Computed values

Compound & System & Theory & Remark & Result \\
\hline
gas-phase reaction SiH3OC(CF3)(CHC(CF3)(O)) → Hhfac + SiH2 & Hhfac: hexafluoroacetylacetone (enol) & optB88-vdW//PBE0-D3(BJ) & not checked against measurements & reaction enthalpy at 298 K 270.2 kJ/mol \\
gas-phase ligand-exchange reaction TiF$_{4}$ + SiH$_{3}$N(CH$_{3}$)$_{2}$ → Ti(N(CH$_{3}$)$_{2}$)F$_{3}$ + SiH$_{3}$F & - & CCSD(T)//ωB97X-D3(BJ) & not checked against measurements & enthalpy of reaction at 298 K -22.3 kJ/mol \\
gas-phase reaction Al(iPr-amd)(CH3)2 → Al(CH3)2 + iPr-amd & iPr-amd: N,N'-diisopropylacetamidinate & r2SCAN+rVV10//PBE0-D3(BJ) & not checked against measurements & reaction enthalpy at 298 K 485.8 kJ/mol \\
the gas-phase oxidative addition Rh(hfac)(CO)2 + H2 → RhH2(hfac)(CO)2 & hfac: hexafluoroacetylacetonate & r2SCAN-D4//ωB97X-D3(BJ) & the same calculation in ωB97M-V missed its lab check on transition metals' reaction enthalpies & enthalpy of reaction at 298 K 38.1 kJ/mol \\
gas-phase reaction BCl3 + H2S → BCl2(SH) + HCl & - & ωB97M(2)//PBE0-D3(BJ) & not checked against measurements & reaction enthalpy at 298 K 6.6 kJ/mol \\
homogeneous gas reaction in which AlCl3 and Zn(C2H5)2 swap ligands to yield Al(C2H5)Cl2 and Zn(C2H5)Cl & - & CCSD(T)//ωB97X-D3(BJ) & not checked against measurements & enthalpy of reaction at 298 K -18.1 kJ/mol \\
gas-phase reaction Al(CH3CH(CH2)CH3)I2 → Al(CH3CHCH2)I2 + CH3 & - & RPBE//PBE0-D3(BJ) & not checked against measurements & reaction enthalpy at 298 K 275.4 kJ/mol \\
gas-phase reaction Mo(PhEt)2 → Mo(PhEt) + PhEt & PhEt: ethylbenzene & r2SCAN+rVV10//PBE0-D3(BJ) & not checked against measurements & reaction enthalpy at 298 K 364.1 kJ/mol \\
gas-phase ligand exchange between Nb(CH$_{3}$O)$_{5}$ and BH$_{3}$ to form NbH(CH$_{3}$O)$_{4}$ and BH$_{2}$OCH$_{3}$ & - & ωB97M-V//ωB97X-D3(BJ) & not checked against measurements & enthalpy of reaction at 298 K -40.4 kJ/mol; Gibbs free energy of reaction at 100 °C and 1 bar -48.0 kJ/mol; Gibbs free energy of reaction at 200 °C and 1 bar -49.8 kJ/mol; Gibbs free energy of reaction at 300 °C and 1 bar -51.4 kJ/mol; Gibbs free energy of reaction at 400 °C and 1 bar -53.0 kJ/mol \\
oxidative addition CuCl(g) + SiH$_{2}$Cl$_{2}$(g) → CuH(SiHCl$_{2}$)Cl(g) & - & ωB97M-V//ωB97X-D3(BJ) & this method missed its lab check on transition metals' reaction enthalpies; a species has a lower, rearranged form; the path may end in a higher isomer of the product; a species is a high-lying triplet, not what would really form & enthalpy of reaction at 298 K 211.2 kJ/mol; Gibbs free energy of reaction at 100 °C and 1 bar 251.5 kJ/mol; Gibbs free energy of reaction at 200 °C and 1 bar 263.2 kJ/mol; Gibbs free energy of reaction at 300 °C and 1 bar 274.9 kJ/mol; Gibbs free energy of reaction at 400 °C and 1 bar 286.5 kJ/mol \\
the gas-phase reaction CH3CH(CH3)CHC(CH3)CH3 → Hdmpd + H2 & Hdmpd: 2,4-dimethyl-1,3-pentadiene & rev-vdW-DF2//PBE0-D3(BJ) & not checked against measurements & reaction enthalpy at 298 K 101.1 kJ/mol \\
gas-phase ligand exchange Co(acac)2 + BH3 → CoH(acac) + BH2OC(CH3)(CHC(CH3)(O)) & acac: acetylacetonate & PW6B95-D3(BJ)//ωB97X-D3(BJ) & not checked against measurements & enthalpy of reaction at 298 K 8.4 kJ/mol \\
the gas-phase reaction Zr(NEtMe)(OMe)3 → ZrH(OMe)3 + MeN=CHMe & - & ωB97M-V//PBE0-D3(BJ) & not checked against measurements & reaction enthalpy at 298 K 167.2 kJ/mol; free energy change ΔG for the reaction at 298 K, 1 bar 116 kJ/mol; free energy change ΔG for the reaction at 500 K, 1 bar 78 kJ/mol; free energy change ΔG for the reaction at 700 K, 1 bar 40 kJ/mol \\
the gas-phase oxidative addition Co(CH2CHCH2)(CO)2 + HCl → CoH(CH2CHCH2)Cl(CO)2 & - & CCSD(T)//ωB97X-D3(BJ) & the same calculation in ωB97M-V missed its lab check on transition metals' reaction enthalpies; a large T1 diagnostic; a species has a lower, rearranged form; the path may end in a higher isomer of the product & enthalpy of reaction at 298 K -43.4 kJ/mol \\
gas-phase reaction MoCl5 + Si(O)(OSiH3)2 → Mo(OSiCl(OSiH3)2)Cl4 & second reactant: a molecular model of a silanone, which is an Si=O; surface modeled: silica & PW6B95-D3(BJ)//ωB97X-D3(BJ) & not checked against measurements & enthalpy of reaction at 298 K -321.8 kJ/mol \\
the gas-phase protolysis MnCp2 + N2H4 → Mn(NH2NH)Cp + CpH & - & r2SCAN-D4//ωB97X-D3(BJ) & the same calculation in ωB97M-V missed its lab check on transition metals' reaction enthalpies; a ground state's spin is unsure & enthalpy of reaction at 298 K 72.8 kJ/mol \\